Simulation summary

PET-OMAD-S (machine-learned potential) predicts that LiGa2As2 [Cmmm, orthorhombic] (remark: without LO-TO splitting) has a highest phonon wavenumber at q = 0 (without LO–TO splitting) of 382 cm⁻¹.